First-principles data

[r²SCAN+rVV10] amorphous SiO2 surface with F at an areal density of 4.1 atoms/nm², C atom (in C2H4O; bonded to 3 H and C) of reacted MeCHO (inserted into a surface Si-O bond), adsorbed at an areal density of 0.69/nm² (remark: one small patch, and a learned potential made the glass; the surface is metastable, as it has a lower form; other products may be lower): C-H bond distance = 1.09 Å, C-C bond distance = 1.51 Å, perpendicular height above the outermost heavy atom of the adsorbate-free substrate = 0.3 Å
[r²SCAN+rVV10] fluorinated monoclinic HfO2(-111), with 18.3 F per nm², C atom (bonded to H and 2 O) of intact adsorbed HCOOH, coverage 0.76 per nm² (remark: the surface is metastable, as it has a lower form; a bond of the surface opens): C-H bond distance = 1.09 Å, d_min(C–O) = 1.23 Å, length of the longest carbon–oxygen bond = 1.29 Å, perpendicular height above the outermost heavy atom of the adsorbate-free substrate = 1.0 Å
[r²SCAN+rVV10] amorphous Al2O3 with 7.2 OH groups/nm², C atom (in C2H6In; bonded to 3 H and In; one of 2 alike) of reacted InMe3 (split into C2H6In (on O) and CH3 (on Al)), adsorbed at an areal density of 0.90/nm² (remark: one small patch, and a learned potential made the glass; the surface is metastable, as it has a lower form; other products may be lower): C-H bond distance = 1.09 Å, C-In bond distance = 2.16 Å, perpendicular height above the outermost heavy atom of the adsorbate-free substrate = 2.0 Å
[r²SCAN+rVV10] Ru(0001), with a quarter layer of O in hcp hollows (2×2), C atom (bonded to H and 2 C, and to Ru of the surface) of intact adsorbed MgCp2, coverage 0.99 per nm² (remark: partly dissociated, with a bond stretched by over 18%): C-H bond distance = 1.10 Å, C-C bond distance = 1.45 Å, C–Ru bond length to the surface = 2.31 Å, perpendicular height above the outermost heavy atom of the adsorbate-free substrate = 1.1 Å